Simulation summary

Calculations on the (001) surface of BeP2 [P21/c] (10.3 Å film) with PET-OMAD-S (machine-learned potential) yield a surface energy σ of 1.22 J m⁻².

With SG4, we obtain for the (110) facet of MgInBi intermetallic [F-43m] (9.9 Å film) a surface energy σ of 0.54 J m⁻².

Calculations on the (11-20) facet of V2NAs [P63/mmc] (6.1 Å film) with PBEsol yield a surface energy σ of 1.89 J m⁻².

Calculations on the (110) facet of BiCaO2I [Cmcm] (15.7 Å film) with PBEsol yield a surface energy σ of 0.66 J m⁻².

Calculations on the (100) facet of BaCaCuO3 (barium calcium copper oxide) [C2/m] (18.6 Å film) with BEEF-vdW (remark: doubtful: it includes the strain energy of another functional's geometry) yield a surface energy σ of 0.53 J m⁻².

Calculations on the (100) facet of Ti2Co3Al intermetallic [Cmmm] (4.1 Å film) with PBEsol yield a surface energy σ of 2.26 J m⁻².

With MACE-MPA-0 (machine-learned potential), we obtain for the (001) facet of Mg2Pd2Ga3 intermetallic [C2/m] (18.6 Å film) a surface energy σ of 1.04 J m⁻².

Calculations on the (100) facet of ScAgGa intermetallic [Immm] (8.9 Å film) with HISS (remark: doubtful: it includes the strain energy of another functional's geometry) yield a surface energy σ of 1.49 J m⁻².

Calculations on the (110) facet of pyrite-type GeN2 [Pa-3] (8.3 Å film) with PBEsol yield a surface energy σ of 2.48 J m⁻².

With SOGGA, we obtain for the (001) surface of LaBrI2 [P21/m] (7.5 Å film) (remark: doubtful: it includes the strain energy of another functional's geometry) a surface energy σ of 0.07 J m⁻².

With MS0, we obtain for the (001) facet of BaPt4Si4 (barium platinum silicide) [I4/m] (4.6 Å film) (remark: doubtful: it includes the strain energy of another functional's geometry) a surface energy σ of 1.15 J m⁻².

With optPBE-vdW, we obtain for the (010) facet of Al2BAs3 [Imm2] (5.7 Å film) a surface energy σ of 1.10 J m⁻².

Calculations on the (001) facet of Mg8Ga intermetallic [I4/mmm] (6.6 Å film) with SOGGA (remark: doubtful: it includes the strain energy of another functional's geometry) yield a surface energy σ of 0.87 J m⁻².

With r2SCAN+rVV10, we obtain for the (110) facet of VNiGa intermetallic [I4mm] (15.1 Å film) a surface energy σ of 2.25 J m⁻².

Calculations on the (110) surface of Ta2AuAl [P4/mmm] (6.0 Å film) with BEEF-vdW yield a surface energy σ of 2.22 J m⁻².

With PET-MAD-S 1.6 (machine-learned potential), we obtain for the (001) facet of WRh2 intermetallic [I41/amd] (11.5 Å film) a surface energy σ of 3.58 J m⁻².